DFT results

Q: What does DD-PBE0 on HSE06 geometries give for Zn on Al's site next to a vacancy of N in wurtzite AlN [P63mc] (charge -1, spin 1/2, about Cs symmetry, nucleus: N with 4 Al at 1.87 to 1.89 Å, 1.88 Å from the atom with the most spin)?
A: The isotropic ¹⁴N hfcc is 21.8 MHz, the nitrogen-14 anisotropic hyperfine parameter (A∥ − a)/2 is 2.21 MHz, the ¹⁴N NQCC is -0.19 MHz and the atomic spin population (Voronoi partitioning) is 0.048 electrons.

Q: What does hybrid DFT (HSE06) give for substitutional O on the N site paired with substitutional O on the N site in h-boron nitride (at the measured lattice, charge +1, spin 1/2, about Cs symmetry, nucleus: N with 3 B at 1.45 Å, 3.88 Å from the atom with the most spin, mean of 2 alike)?
A: The isotropic ¹⁴N hfcc is 0.78 MHz, the nitrogen-14 anisotropic hyperfine parameter (A∥ − a)/2 is 0.18 MHz, the ¹⁴N NQCC is -0.05 MHz, the atomic spin population (Voronoi partitioning) is 0.003 electrons and the p-projected spin magnetization within the atom's PAW sphere is 0.001 electrons.

Task: estimate the PBEsol on HSE06 geometries result for F at an interstitial site paired with substitutional Ge on the Ga site in wurtzite gallium(III) nitride [P63mc] (charge +1, spin 1/2, about C1 symmetry, nucleus: N with 4 Ga at 1.94 to 1.97 Å, 2.74 Å from the atom with the most spin) (remark: this charge is never the stable one).
Answer: isotropic ¹⁴N hfcc 12.9 MHz, nitrogen-14 anisotropic hyperfine parameter (A∥ − a)/2 5.10 MHz, ¹⁴N NQCC 0.13 MHz and atomic spin population (Voronoi partitioning) 0.098 electrons